[r2SCAN molecular dynamics] H/Si(100)-(2×1) (1 H per dimer atom, then H → I at 3.4 nm⁻²), recoil ejection of SiI from the surface, single trajectory, recoil energy 31.27 eV, whole SiI group kicked along the outward surface normal, 3 Si–Si bonds to the surface, group's Si atom 2.27 Å below the topmost atom, 1.18 nm² cell, 0 K: polar angle of the outgoing velocity as the Si comes free = 29 °, tangential kinetic energy of the silicon atom as it breaks free of the surface = 0.17 eV, kinetic energy in the slab upon escape of the silicon atom = 0.71 eV, largest displacement of any substrate atom when the silicon atom breaks free of the surface = 0.87 Å